{"formula": "Mg2CdZnSe4", "sg": "Cm", "xc": "HSE06", "effective mass of electrons [m₀]": 0.17}
{"formula": "MgPb₄S₅ (magnesium lead sulfide)", "sg": "R3̄m, rhombohedral", "xc": "HSE06", "effective mass of electrons [m₀]": 0.27}
{"formula": "HfZrRh₂As₂ (hafnium zirconium rhodium arsenide)", "sg": "P4̄m2, tetragonal", "xc": "r²SCAN+rVV10", "effective mass of electrons [m₀]": 0.65}
{"formula": "Cs₂VMnF₆ (cesium vanadium manganese fluoride)", "sg": "Fm3̄m, cubic", "xc": "r²SCAN", "remark": "doubtful: two programs disagree under PBEsol", "effective mass of electrons [m₀]": 8.56}